Computed values

filled skutterudite LaOs4As12, r2SCAN structure; r2SCAN with spin–orbit coupling; mean Fermi velocity 2.32 ×10⁵ m/s
hcp Hf, r2SCAN structure; DFT (r2SCAN); mean Fermi velocity 5.25 ×10⁵ m/s